DFT results

Q: What does r2SCAN+D3(BJ)-ATM give for a neutral iodine vacancy defect in Cs2TeI4 (I4/mmm) (calculated in a cell of 28 atoms)?
A: The total magnetization of the cell is 1 μB and the max. atomic spin moment ms is 0.463 μB.

Task: estimate the DD-r2SCANH result for a neutral magnesium vacancy defect (next to 4 S) in Zn2MgS2Se (P3m1) (calculated in a cell of 48 atoms) (remark: doubtful).
Answer: total magnetization of the cell 2 μB

Q: What does rVV10 give for sodium on the nickel site in O1-NiO2 (P-3m1) (1-in-9 replacement)?
A: The total magnetization of the cell is 3 μB and the max. atomic spin moment ms is 0.345 μB.

Task: estimate the r2SCAN+D3(BJ) result for a neutral cadmium vacancy defect (site 1 of 4) in Cd7S5Se2 (I-4m2) (calculated in a cell of 28 atoms).
Answer: total magnetization of the cell 1.964 μB and max. atomic spin moment ms 0.330 μB

Q: What does optB88-vdW give for molybdenum on the tantalum site in TaLa2KO6 (R3) (1-in-4 replacement)?
A: The total magnetization of the cell is 1 μB and the max. atomic spin moment ms is 0.638 μB.

Q: What does PBE0-1/3 give for S substituting for Br (2-fold site) in CsBr3 (R-3m) (1 in 24)?
A: The total magnetization of the cell is 1 μB and the max. atomic spin moment ms is 0.493 μB.

Task: estimate the r²SCAN result for hafnium on the niobium site in Nb2SrBa3O9 (P-3m1) (1-in-4 replacement).
Answer: total magnetization of the cell 1 μB and max. atomic spin moment ms 0.298 μB

Q: What does GGA-PBEsol give for antimony on the tellurium site in AgLaSrSTe2 (Cmcm) (1-in-12 replacement) (remark: doubtful)?
A: The total magnetization of the cell is 0.228 μB and the max. atomic spin moment ms is 0.055 μB.